| Compound | Symmetry | System | Method | ⟨ε_⊥⟩ [%] |
|---|---|---|---|---|
| 21R-SiC | R3m | +2.4% uniaxial strain along [1-100] | r2SCAN meta-GGA | -0.309 |
| Y2ZnIn | P4/mmm | under uniaxial strain of -1.2% in the [001] direction | r2SCAN meta-GGA | 0.433 |
| O1-NiO2 | P-3m1 | +1.5% uniaxial strain along [1-100] | r2SCAN+D3(BJ) | -0.429 |
| chalcopyrite magnesium silicon phosphide | - | under uniaxial strain of -2% in the [110] direction | r2SCAN meta-GGA | 0.720 |
| TiAuIn2 | P4/mmm | under uniaxial strain of -2.4% in the [001] direction | r2SCAN meta-GGA | 0.889 |
| wurtzite cadmium telluride | - | under uniaxial strain of +0.5% in the [0001] direction | HSE06 hybrid DFT | -0.141 |
| akimotoite (magnesium metasilicate) | - | under uniaxial strain of +1.5% in the [0001] direction | r2SCAN meta-GGA | -0.188 |
| ZrMoN | P4/nmm | under uniaxial strain of +1% in the [110] direction | r2SCAN meta-GGA | -0.227 |